When the (100) surface of Ag7Cu (Cmmm) (7.8 Å film) is calculated with HSE06 hybrid DFT (remark: doubtful: it includes the strain energy of another functional's geometry), the surface energy γ is 0.92 J/m².
We ran r2SCAN meta-GGA on the NiCo2Ru(11-20) surface (R3m, no. 160) (3.8 Å thin film) (remark: doubtful) and found that its surface energy γ is 2.49 J/m².
We ran EAM (force field) on the Mo2WTa3(101) surface (P4/mmm, no. 123) (12.1 Å thin film) and found that its surface energy γ is 2.57 J/m².
We ran PBEsol+U on the PuOBr(100) surface (P4/nmm, no. 129) (8.1 Å thin film) (remark: doubtful: it includes the strain energy of another functional's geometry) and found that its surface energy γ is 0.51 J/m².